Compound; Space group; Case; Functional; Remark; Result; experiment
rock-salt MgSe; Fm3̄m; (110)-plane biaxial strain: +4.5%, cell clamped out of plane; HSE; -; calculated bandgap energy 2.3 eV; unstrained MgSe (zincblende, F-43m): band gap 4.0 eV
HfCu₂MgTe₄; I4̄2m; -1% isotropic strain within the (001) plane; LC-ωPBE; -; calculated bandgap energy 6.2 eV; -
MnFe2; Cmcm; -2.4% biaxial strain in the (100) plane; r²SCAN; -; "density of states within about 0.2 eV of the Fermi energy 1.036 states/eV per atom; strain energy 23.13 meV/atom; half-trace of the in-plane stress tensor (compression negative) -16.29 GPa"; -
YLaO₂Te; I4mm; -; PET-OMat-S (machine-learned potential); -; bulk modulus B 73 GPa; -
Al₂Cu₂SeTe₃; C2; -; TASK; -; electron band mass 0.23 m0; -
ScSH; P6̄m2; -; RPA@r2SCAN; -; E_f -1.6 eV per atom; -
AlBeSiPN₂; Cc; -; r²SCAN; -; "density 2.994 g/cc; average nearest-neighbor distance ⟨d_NN⟩ 1.851 Å; a 9.517 Å; b lattice parameter 5.587 Å; length of lattice vector c 5.971 Å; β angle of the conventional unit cell 120.7 deg"; -
In2PSb; C2/m; -; BEEF-vdW; without LO-TO splitting; maximum zone-center phonon frequency (no LO-TO splitting) 155 cm-1; -
Pt₅W; R32; -; GGA-PBEsol; -; "density of states within about 0.2 eV of the Fermi energy 0.885 states/eV per atom; isotropic shear modulus μ (Hill approximation) 95.52 GPa; aggregate Young's modulus Y (VRH) 259.8 GPa; stiffness matrix element C11 457.8 GPa; stiffness matrix element C12 239.6 GPa; stiffness matrix element C13 227.3 GPa"; -
CdAg₂GeS₂Te₂; Fmm2; -; r²SCAN; -; E_f -0.3 eV per atom; -
TiZrTa2Ge2; I4mm; -; HSE; -; calculated bandgap energy 0.0 eV; -
NbWC₂; Pmm2; -; MS-PBEl; -; E_f -0.1 eV per atom; -
Al₃NiNb₂; R3̄m; -; GGA-PBEsol; -; bulk modulus B 168 GPa; -
RuSi₄P₄; P1; -; GGA-PBEsol; -; E_f -0.4 eV per atom; -
GaB₄As₄Sb; Imm2; -; HISS; -; average volume per atom 16 Å³ per atom; -
Ca₂N₂H; C2/c; -; r2SCAN+SOC; -; density of states within about 0.4 eV of the Fermi energy 0.333 states/eV per atom; -